Computed values

Co3Ga (No. 221) by PBEsol -> volume 11.0 Å³/atom
PdNiIn3 (No. 164) by r2SCAN -> volume 18.8 Å³/atom
PtCdAg3 (No. 8) by r2SCAN -> volume 17.2 Å³/atom
SrCa4Ag2 (No. 11) by PET-OMat-S (machine-learned potential) -> volume 34.7 Å³/atom
Pd5Cd (No. 12) by HSE06 -> volume 15.6 Å³/atom
InGa4P5 (No. 160) by PBEsol -> volume 21.1 Å³/atom
Nb3VO8 (No. 12) by SevenNet-0 (machine-learned potential) -> volume 14.6 Å³/atom
Nb5W3 (No. 65) by rVV10 -> volume 17.6 Å³/atom
Ca2Cu3O5 (No. 65) by PBEsol -> volume 11.6 Å³/atom
Au2Sn3 (No. 167) by PBEsol -> volume 24.5 Å³/atom
Cs2K2ZnSb2 (R-3m) by TPSSh -> volume 48.2 Å³/atom
VCuAl (No. 129) by PET-OMAD-S (machine-learned potential) -> volume 13.1 Å³/atom
Ca4Cd3HgGe4 (No. 121) by PET-OMat-S (machine-learned potential) -> volume 24.5 Å³/atom
Zr2MoCu (No. 123) by PBEsol -> volume 17.4 Å³/atom
CaMg2Ag4 (No. 139) by MS-B86bl -> volume 20.6 Å³/atom
Cd6SSe5 (No. 157) by r2SCAN -> volume 28.3 Å³/atom
Cs2KMoCl6 (Fm-3m) by LDA -> volume 27.9 Å³/atom
Ga2AlN3 (No. 20) by r2SCAN -> volume 11.0 Å³/atom
HfZrTi2As2 (No. 107) by r2SCAN -> volume 17.5 Å³/atom
Sb2OSSe (No. 12) by rev-vdW-DF2 -> volume 22.7 Å³/atom
Mg4Cu5Zn (No. 123) by r2SCAN -> volume 14.6 Å³/atom
Ag8In3 (No. 12) by r²SCAN+D3(BJ)-ATM -> volume 18.2 Å³/atom
ScHfAs (No. 129) by PBEsol -> volume 19.3 Å³/atom
Sr2CaSe3 (No. 63) by MACE-MPA-0 (machine-learned potential) -> volume 29.9 Å³/atom